Calculated properties

crystal, space group, method, remark, ΔH_mix relative to YZr2Rh3 (P4/mmm) and YZr2Pt3 (P4/mmm) [meV/atom]
YZr2Pt2Rh, I4mm, DFT-LDA, doubtful: it includes the strain energy of another functional's geometry, 0.823